Simulation summary

Formula, Symmetry, Case, Theory, Remark, Result
Sc4Fe3CoRh4, "P2/m, monoclinic", -, LDA, -, net moment 0.6 μB per atom
Ti3GaAl2, -, "(001) slab, thickness ≈ 14 Å, indexed as {101} in the underlying tetragonal cell, Sn substituted for the outermost Al", rSCAN, -, density of states within about 0.2 eV of the Fermi level 0.774 states/eV per atom
Sn3GeO8, P2, "Ti substituting for Sn (site 2 of 3), 1 in 6", GGA-PBEsol, -, lattice constant a 4.632 Å; lattice constant b 5.615 Å; lattice constant c 5.088 Å; mean distance from the doped site to its 6 nearest neighbours 1.967 Å; change in volume per atom -2.061 %
LuCuS2, "P3m1, trigonal", -, HSEsol, -, calculated band gap 2.2 eV
(11-20)-oriented 2H delafossite copper indium oxide surface, -, 6.6 Å thick film, SevenNet-l3i5+D3(BJ) (machine-learned potential), -, surface energy 1.0 J/m²
(11-20)-oriented TaSiC2 surface, "R3m, rhombohedral", 6.4 Å thick film, GGA-PBE, -, ionization potential 4.2 eV
rubidium hexafluoronickelate(IV), "Fm-3m, cubic", "fluorine-site oxygen, x_O = 4.17%", GGA-PBEsol, -, lattice constant a 8.421 Å; mean distance from the doped site to its nearest neighbour 1.726 Å; change in volume per atom 0.355 %
Ti4Nb3Al9, "P4/mmm, tetragonal", "titanium-site zirconium (site 3 of 3), site fraction 1/8", LAK, doubtful: it includes the strain energy of another functional's geometry, substitution energy -0.1 eV
PtSSe, -, "sulfur-site arsenic in a sheet, x_As = 25%", r²SCAN, -, density of states within about 0.4 eV of the Fermi level 0.408 states/eV per atom
K4ZnAsP, "R3m, rhombohedral", -, GGA-PBEsol, -, energy of formation -0.4 eV per atom
(11-20)-oriented sodium ferrite surface, "R-3m, rhombohedral", 5.7 Å thick film, RPBE, -, net moment 0.6 μB per atom
HZO, "Pc, monoclinic", "neutral zirconium-site vacancy, periodic cell with 24 atoms", GGA-PBE, -, mean outward shift of the defect site's first shell of neighbours 0.211 Å; largest shift of a host atom 0.324 Å
(11-20)-oriented hcp aluminum surface, -, 8.5 Å thick film, LDA, doubtful, density of states within about 0.2 eV of the Fermi level 0.396 states/eV per atom
(111)-oriented L12 TiZn3 surface, -, 13.4 Å thick film, optB86b-vdW, doubtful: it includes the strain energy of another functional's geometry, surface energy 1.7 J/m²
Si2CGe, "P-4m2, tetragonal", "neutral carbon antisite on the germanium site, periodic cell with 32 atoms", GGA-PBE, -, mean outward shift of the defect site's first shell of neighbours -0.351 Å; largest shift of a host atom 0.356 Å
In3GaTeSe3, "Cm, monoclinic", "two-dimensional crystal, 1-layer", HSE06@PBE, -, calculated band gap 2.0 eV